Calculated properties

Compound, Symmetry, Method, Result, experiment
CaBi2O6, P-31m, r²SCAN, density 6.94 g/cm³; energy above competing phases 28 meV/atom; cohesive energy 4.11 eV/atom, -
KTiPtAuSb2, R3m, r²SCAN, density 7.71 g/cm³; cohesive energy 3.86 eV/atom; states at Fermi level 0.375 per eV per atom, -
TiMoTeSeS2, P-3m1, rev-vdW-DF2, density 5.49 g/cm³; energy above competing phases 55 meV/atom; states at Fermi level 0.14 per eV per atom, -
Cd2InSn, P4/mmm, r²SCAN, density 7.78 g/cm³; energy above competing phases 91 meV/atom; cohesive energy 1.86 eV/atom; states at Fermi level 0.35 per eV per atom, -
PbCu2O3, Pmmn, r2SCAN+U+rVV10, density 7.49 g/cm³; energy above competing phases 112 meV/atom, -
MgAgSb, F-43m, r²SCAN, density 6.12 g/cm³; energy above competing phases 20 meV/atom; cohesive energy 2.64 eV/atom; states at Fermi level 0.13 per eV per atom, -
Sr2NiZn2As3, P6_3/mmc, r²SCAN, density 5.56 g/cm³; energy above competing phases 42 meV/atom; cohesive energy 3.29 eV/atom; states at Fermi level 0.31 per eV per atom, -
Pd4Cu3H3, I4mm, r2SCAN+rVV10, density 10.16 g/cm³; energy above competing phases 22 meV/atom, -
MgZr2H6, P-3m1, r²SCAN, density 4.35 g/cm³; energy above competing phases 21 meV/atom; cohesive energy 3.52 eV/atom; states at Fermi level 0.13 per eV per atom, -
Cs(OF2)(PF6), P-1, r2SCAN+rVV10, density 3.36 g/cm³; energy above competing phases 32 meV/atom; cohesive energy 3.54 eV/atom, -
Ag3SbSe2S2, Pmn2_1, r2SCAN+rVV10, density 5.64 g/cm³; energy above competing phases 46 meV/atom; cohesive energy 3.11 eV/atom, -
NaZnAlS3, Pmn2_1, r²SCAN, density 2.79 g/cm³; energy above competing phases 44 meV/atom; cohesive energy 3.73 eV/atom, -
LaTaO4, C2/c, r²SCAN, density 7.70 g/cm³; energy above competing phases 19 meV/atom; cohesive energy 7.38 eV/atom, -
SbOF, P2_12_12_1, r2SCAN+D4, density 5.20 g/cm³, -
MgZnGe2As4, I-4, r²SCAN, density 4.70 g/cm³; energy above competing phases 16 meV/atom; cohesive energy 3.08 eV/atom, -
Ba2PbBi2, Immm, r2SCAN+rVV10, density 7.77 g/cm³; energy above competing phases 2 meV/atom; cohesive energy 3.42 eV/atom; states at Fermi level 0.38 per eV per atom, -
KHf2SbS6, C2/m, r2SCAN+rVV10, density 4.26 g/cm³; energy above competing phases 2 meV/atom; cohesive energy 4.99 eV/atom, -
BiNi6O8, Fm-3m, r²SCAN, density 7.42 g/cm³; cohesive energy 4.47 eV/atom; states at Fermi level 0.167 per eV per atom, -
2H-GaSb, -, r2SCAN+rVV10, density 5.59 g/cm³; energy above competing phases 12 meV/atom; cohesive energy 3.09 eV/atom, "GaSb (zincblende, F-43m): density = 5.63 g/cm³ (300 K), cohesive energy = 584 kJ/mol (298 K, atomization enthalpy from thermochemical data)"
BaSbTe3, P2_12_12_1, r²SCAN, density 5.78 g/cm³; energy above competing phases -16 meV/atom; cohesive energy 3.21 eV/atom, -
HfSn6S8, Fm-3m, r²SCAN, density 5.03 g/cm³; energy above competing phases 73 meV/atom; cohesive energy 3.99 eV/atom, -
VCrAl2, Fm-3m, r²SCAN, density 4.45 g/cm³; energy above competing phases 1 meV/atom; cohesive energy 4.11 eV/atom; states at Fermi level 0.40 per eV per atom, -
Bi2GeTeO8, P-1, r2SCAN+rVV10, density 8.55 g/cm³; energy above competing phases 22 meV/atom; cohesive energy 4.33 eV/atom, -
MoRe2B6, P63/mmc, r²SCAN, density 10.81 g/cm³; energy above competing phases 15 meV/atom; cohesive energy 6.87 eV/atom; states at Fermi level 0.24 per eV per atom, -